{"compound": "Cs₂LiAl₃F₁₂", "space_group": "P4₃32", "method": "r2SCAN0", "calculated energy gap [eV]": 10.86}
{"compound": "Sc₄Ir₅In", "space_group": "P4/m", "method": "PBE", "density ρ [g/cc]": 12.37, "cohesive energy Ec [eV/atom]": 6.40, "electronic DOS g(EF) [per eV per atom]": 0.17}
{"compound": "LuCu3S3", "space_group": "R-3", "method": "HSE06", "calculated energy gap [eV]": 2.48, "experimental value": "LuCu3S3 (trigonal, P-3): band gap 1.5 eV (thermal gap from conductivity)"}
{"compound": "MgSiSe₃", "space_group": "P4₂/mnm", "method": "r2SCAN+rVV10", "magnetic moment [μ_B/atom]": 0.00}